With optB88-vdW, we obtain for SiSn (I-4m2) a density of states within about 0.2 eV of the Fermi energy of 0.447 states/eV per atom and an average v_F of 11.86 10⁵ m/s.

With DFT (PBEsol), we obtain for an isolated sheet of BiSbI6 (remark: without LO-TO splitting) a highest optical phonon frequency at Γ of 167 cm^-1.

Calculations on TaMoPt4Si6 (Pm) with DFT (PBE) yield a ΔE_f of -0.63 eV/atom.

Calculations on InGaAlAs3 (Cm, monoclinic) with DFT (PBEsol) yield a CBM effective mass of 0.04 m_0.

Calculations on SrEuAl8 (Cmmm, orthorhombic) (biaxial ε_∥ = -1.5%, (001) plane) with DFT (PBE) yield a magnetic moment per atom of 0.69 Bohr magnetons per atom.

Calculations on an isolated sheet of AgPb4O4Cl (strained +1% along both in-plane axes) with r2SCAN+rVV10 yield an E_vac − E_CBM of 2.76 eV.

Calculations on Al6NP3Sb2 (P3m1, trigonal) (P = 6 GPa) with DFT (PBE) yield a cell volume per atom of 20.2 A^3/atom.

With SevenNet-0 (machine-learned potential), we obtain for Ni2MnGa (Fm-3m, cubic) (-0.75% [111] uniaxial strain) a strain energy E_s of 0.390 meV per atom and an applied uniaxial stress (σ > 0 for tension) of -1.391 GPa.

Calculations on LaAl2Ge2 (P-3m1, trigonal) with DFT (PBEsol) yield a ΔE_f of -0.50 eV/atom.

With DFT (PBE), we obtain for ScLaBiFeO6 (R3) (+0.8% biaxial strain in the (0001) plane) a calculated E_gap of 1.10 eV.

Calculations on Pb2F2ClBr (P4mm) (+3% uniaxial strain along [100]) with GW (G0W0@PBE) yield a calculated minimum direct band gap of 4.240 eV.

With DFT (PBE), we obtain for Pb2SbCl (P4/mmm, tetragonal) a density of states within about 0.2 eV of the Fermi energy of 0.269 states/eV per atom.